GeSi2N4 (R3m) by GFN1-xTB (tight binding) -> theoretical widest gap near the Fermi level 2.735 eV, theoretical gap between filled and empty levels 2.735 eV
Sn3Ge2SiN8 (C2/m, #12), neutral Si-on-Sn antisite defect (Si_Sn) (6-fold site), 28-atom cell by HSE06@PBE -> theoretical widest gap near the Fermi level 2.308 eV, theoretical gap between filled and empty levels 2.308 eV